Simulation summary

formula & symmetry & system & functional & remark & relative energy vs. the I41/amd polymorph [meV/atom] \\
\hline
water & #20 & - & PBEsol+D3 & doubtful: it includes the strain energy of another functional's geometry & -14.54 \\
magnesium scandium sulfide thiospinel & - & initial symmetry I-42d & DFT (r2SCAN) & - & 0.000 \\